First-principles data

Formula & Symmetry & Method & Result \\
\hline
SrSn2Se4 & Ama2, no. 40 & DFT-HSE06 & theoretical E_g (direct) 1.98 eV \\
LuAgCd3Te5 & P3m1 & r2SCAN+rVV10 & mass per unit volume 6.34 g/cc; E_hull (compound itself excluded from the hull) 31 meV atom⁻¹; E_coh per atom 3.09 eV/atom \\